Computed values

Crystal	Space group	Theory	Remark	Formation energy referenced to the P4/mbm phases of Nb3B2 and Ta3B2 [meV atom⁻¹]
Ta2NbB2	P4/mbm	WC	doubtful: it includes the strain energy of another functional's geometry	3.333